Calculated properties

formula & space group & functional & remark & result \\
\hline
NiAs-type MgTe & - & r2SCAN with spin–orbit coupling & The undoped crystal's own electrons and holes change the coefficient by 10 μV/K or more up to 10¹⁸ per cm³ at 900 K, and the second set's often at heavier doping and lower temperature too. Those values hang on the gap, and on giving electrons and holes the same relaxation time. r2SCAN usually makes a gap too narrow. HSE06 gives these bands a gap of 1.24 eV & undoped electrical conductivity over relaxation time at 600 K 7e-05 ×10¹⁸ per Ω m s; undoped electrical conductivity over relaxation time at 900 K 0.0057 ×10¹⁸ per Ω m s \\
orthorhombic TlF$_3$ & Pnma, no. 62 & r2SCAN & - & ε$_s$ 12.8 \\